First-principles data

When Cd2HgS2Se (#107) is calculated with PBEsol, the density of states within about 0.2 eV of the Fermi level is 0.338 states/eV per atom.
We ran PBEsol on InPbSb (#186) (using the InSnSb cell parameters) and found that its density of states within about 0.2 eV of the Fermi level is 0.392 states/eV per atom.